First-principles data

| Compound | Space group | System | Functional | Remark | Result | observed |
|---|---|---|---|---|---|---|
| stishovite (SiO2) | P42/mnm | (100) surface, 6.3 Å film | WC | doubtful: it includes the strain energy of another functional's geometry | surface energy 1.44 J/m2 | SiO2 (amorphous): mean surface energy 0.259 J/m² (296 K, surface in air, HF solution calorimetry) |
| cubic Bi1 Li4 Mg3 | Im-3m | - | DFT-PBEsol | - | density of states within about 0.4 eV of the Fermi level 0.314 states/eV per atom; shear modulus (Hill average) 21.75 GPa; Young's modulus (Hill average) 52.34 GPa; highest zone-centre vibration of the computed cell 352.4 cm⁻¹; Poisson's ratio (Hill average) 0.203; longitudinal speed of sound in a polycrystal 4.275 km/s | - |
| hexagonal Al1 Ti1 | P-6m2 | (11-20) surface, 10.0 Å thick film | DFT-PBEsol | - | density of states within about 0.2 eV of the Fermi level 0.834 states/eV per atom | - |
| InBPAs | P3m1 | (11-20) surface, 3.7 Å film | DFT-PBEsol | - | ionization energy 5.39 eV | - |
| orthorhombic Mo2 S3 Se1 | Pmn2<sub>1</sub> | neutral point defect S<sub>Se</sub>, cell size N<sub>atoms</sub> = 24 | PBE+D3(BJ) | - | mean outward shift of the defect site's first shell of neighbours -0.023 Å; largest shift of a host atom 0.024 Å | - |
| ZrSiN2O | Cc | - | DFT-PBEsol | - | mean distance from Zr to its 4 nearest neighbours 2.072 Å | - |
| trigonal As2 P1 Sb3 Sr3 Zn6 | P31m | - | DFT-PBEsol | - | energy of formation -0.54 eV/atom | - |
| ZnCdAl4O8 | F-43m | - | DFT-r2SCAN | doubtful: it includes the strain energy of another functional's geometry | energy of mixing from CdAl2O4 and ZnAl2O4 in the Fd-3m structure 17.45 meV/atom | - |